DFT-HSE06 gives FeIn2BiO6 [R3] (remark: not the ground state) a lattice constant a of 5.510 Å, a c lattice constant of 14.69 Å, a crystallographic density D_x of 7.615 g/cm³ and a ⟨d_NN⟩ of 2.092 Å.